DFT results

| Formula | Space group | Case | Functional | Remark | Result |
|---|---|---|---|---|---|
| H⁻ production by DEA to gas-phase AlH2 with AlH as the neutral fragment | - | - | r2SCAN-D4//ωB97X-D3(BJ) | not checked against measurements | thermochemical threshold at 0 K 1.63 eV |
| gas-phase reaction AsMe2(iBu) → AsMe2 + iBu | - | - | ωB97M(2)//PBE0-D3(BJ) | - | enthalpy of bond dissociation at 298 K 272.2 kJ/mol |
| tetragonal P42/nmc phase of HfO2 with Y (6.25% of cation sites) and Ce (3.12% of cation sites), charge-balanced by vacancies on 1.56% of the O sublattice | - | stress-free, Hf29Y2CeO63 SQS supercell, one configuration | r2SCAN+rVV10 | this method missed its lab check | ΔE vs. Pca2_1 35.2 meV per formula unit |
| gas-phase dissociative ionization e⁻ + MoCl4(OMe) → MoCl3(OMe)⁺ + Cl + 2 e⁻ | - | - | B2GP-PLYP-D3(BJ)//ωB97X-D3(BJ) | not checked against measurements | thermochemical threshold at 0 K 10.37 eV |
| PH3 on the fluorinated β-Ga2O3(010) surface carrying 2.9 terminal and 8.7 bridging F atoms per nm² | - | molecularly adsorbed at 0.73 per nm² | ωB97M-V//r2SCAN+rVV10 | not checked against measurements; the surface is metastable, as it has a lower form; a bond of the surface opens | adsorption energy (negative if bound) -1.36 eV |
| Re3B | Cmcm, #63 | r²SCAN geometry, a < c < b setting | LAK + Boltzmann transport with a constant mean free path | the same calculation in r2SCAN missed its lab check; so anisotropic that a polycrystal's value can lie far from the mean | apparent carrier conc. n_Hall at 295 K (from magnitude of avg. RH) 5.08 ×10²² cm⁻³; Hall mobility per nanometre of carrier mean free path (T = 295 K) 1.31 cm² V⁻¹ s⁻¹ |
| the gas-phase dissociation LaBr2 → LaBr + Br | - | - | PBE0-D3(BJ)//ωB97X-D3(BJ) | not checked against measurements; a ground state's spin is unsure | bond dissociation energy (BDE) at 0 K 4.57 eV |
| H-passivated Si(001)-(2×1) with one Sn atom immediately below the reaction site | - | reaction H* + H* → H2(g) (recombinative desorption) at the two atoms of one dimer (Si-H and Si-H), surface cell area 2.36 nm² | rev-vdW-DF2//r2SCAN+rVV10 | r2SCAN+rVV10 missed its lab check on barriers | activation barrier 2.44 eV; reverse barrier from the adsorbed products 0.62 eV |